Computed values

r2SCAN+rVV10 predicts that SiMe3(NMe2) adsorbed on AlN(0001), with NH2 on three in four of the top Al atoms and NH3 on the rest (coverage 1.00 per nm², intact) (remark: the slab has an unscreened polarization field) has a net Bader charge of the adsorbate of 0.00 e and an adsorption-induced vacuum level shift of -0.16 eV.